Simulation summary

Calculations on SrMgAuSi2 (I-4m2, tetragonal) with r2SCAN meta-GGA yield a Si–Si nearest-neighbor distance of 2.36 Å, a shortest Au–Si distance of 2.66 Å, a shortest Mg–Si distance of 2.66 Å and a shortest Sr–Si distance of 3.29 Å.

Calculations on Pm5Sm3N8 (R-3m) with r2SCAN meta-GGA yield a shortest Pm–N distance of 2.54 Å and a shortest Sm–N distance of 2.54 Å.

Calculations on LaPd4B (P6/mmm, hexagonal) with r2SCAN meta-GGA yield a shortest Pd–B distance of 2.18 Å, a Pd–Pd nearest-neighbor distance of 2.74 Å and a shortest La–Pd distance of 3.12 Å.

With r2SCAN meta-GGA, we obtain for Ra4AcIr3O12 (C2/m, monoclinic) a shortest Ir–O distance of 1.92 Å, a shortest Ac–O distance of 2.41 Å and a shortest Ra–O distance of 2.88 Å.